Formula; Space group; System; Theory; Remark; IP [eV]
ordered In0.5Ga0.5As; #115; (1 0 0) facet, 10.4 Å film; r²SCAN+D3(BJ)-ATM; -; 5.01
Ge8 S3 Se3 Te2; #8; 2D form, 2 layers; rVV10; doubtful; 4.53
Hf1 O2; #137; (1 0 0) facet, 3.6 Å film; optB88-vdW; doubtful: the cells may differ in a second way, such as a distortion that only some of them made, so their differences needn't come from the stated change; 6.62
In4AlAsSb4; Imm2; (100) surface, 9.0 Å film; GGA-PBEsol; -; 4.65
W2Mo3S9Se; Cm; sheet, 2 layers; TASK; doubtful; 5.27
LaInO3; P21/m; (010) surface, 6.1 Å film; r²SCAN+SOC; -; 5.37
Ba7Sb4O; C2/m; (001) surface, 9.7 Å film; r²SCAN; -; 2.80
H6 Pt1 Rb2; #225; (1 1 0) facet, 11.9 Å film; r²SCAN; -; 5.75
Ba2 Cd1 Sb2; #36; (1 0 0) facet, 7.3 Å film; HSE; -; 3.84
Cd1 Hg3 Mg1 Te5; #44; (0 1 0) facet, 9.2 Å film; r²SCAN; -; 5.37
F4 Li1 Y1; #88; (0 0 1) facet, 5.3 Å film; r²SCAN; -; 9.19
Be1 S2 Zn1; #33; (1 0 0) facet, 12.4 Å film; GGA-PBEsol; -; 6.19
BaMoSbO6; P312; (11-20) surface, 10.8 Å film; r²SCAN-L; -; 6.43
Cd3S2Te; Imm2; (010) surface, 19.3 Å film; LDA; -; 5.45
Cd3 Mg2 Se2 Te3; #119; (1 0 0) facet, 8.9 Å film; HSE; -; 6.12
Ge1 Hf1 O4; #18; (0 1 0) facet, 10.0 Å film; HSE; -; 7.56